DFT results

formula  symmetry  system  functional  result
La2Pd3AuP4  No. 115  neutral point defect P_Pd (4-fold site), vs. pure elements, 40 atoms/cell  r2SCAN meta-GGA  ΔEf 2.16 eV
Hf2WIrO8  No. 65  neutral point defect V_Hf, 24-atom simulation cell  HSE06 hybrid DFT  calculated energy gap between occupied and unoccupied states 1.076 eV; net spin magnetization integrated over the cell 2 μ_B; largest on-site spin moment 0.898 μ_B
Sc3Pd2Ni  P-3m1  -  r2SCAN meta-GGA  a-axis lattice constant 4.597 Å; unit-cell edge length c 11.26 Å; theoretical density 6.551 g cm⁻³; ⟨dNN⟩ 2.777 Å; closest atom–atom distance 2.751 Å
MgZn2WN4(1 0 0) slab  No. 121  7.0-Å-thick slab  HSE06 hybrid DFT  γ_surf 2.27 J/m2